1. (100) Pb$_2$SnCGe$_2$ surface in I-4m2, d$_{slab}$ = 6.2 Å: rev-vdW-DF2 density of states within about 0.2 eV of the Fermi level 0.441 states/eV per atom
2. titanium nitride: PBE density of states within about 0.2 eV of the Fermi level 0.404 states/eV per atom, mean Fermi velocity 7.295 10⁵ m/s
3. (010) nickel monosilicide surface in Pmmn, d$_{slab}$ = 6.5 Å: r2SCAN density of states within about 0.2 eV of the Fermi level 0.324 states/eV per atom
4. (100) VTi$_5$N$_6$ surface in C2/m, d$_{slab}$ = 18.8 Å: LDA density of states within about 0.2 eV of the Fermi level 0.477 states/eV per atom
5. (100) MnCaSi surface in P4/nmm, d$_{slab}$ = 3.9 Å: RPBE density of states within about 0.2 eV of the Fermi level 0.692 states/eV per atom, spin polarisation near the Fermi level -9.90 %, largest spin moment on one atom 3.394 μB
6. (10-11) CdIr$_4$ surface in R-3m, d$_{slab}$ = 7.1 Å: r2SCAN density of states within about 0.2 eV of the Fermi level 1.194 states/eV per atom
7. iridium oxide, (100) slab, approximately 11 Å thick, with Se on the outermost O sites: PBE density of states within about 0.2 eV of the Fermi level 0.701 states/eV per atom
8. PtNiGe in Pmmn, (010) surface, 11.0 Å film: PBE density of states within about 0.2 eV of the Fermi level 0.597 states/eV per atom